## hexagonal cesium manganese bromide (space group P6_3/mmc)
r²SCAN results
remark: not the ground state
heat of formation: -1.74 eV/atom

## orthorhombic AlAuPr (space group Pnma)
GAM results
maximum local spin moment: 2.313 μ_B

## trigonal SnHf3S4Se4 (space group P3m1), Br on the S site (BrS) (site 2 of 4), 1 out of 12
HSE06+D3(BJ) results
calculated largest energy gap near the Fermi level: 1.063 eV
calculated gap between the highest occupied and lowest unoccupied levels: 0.000 eV

## monoclinic Hg3Au2Y2 (space group C2/m)
r²SCAN+SOC results
remark: doubtful: it includes the strain energy of another functional's geometry
heat of formation: -0.64 eV/atom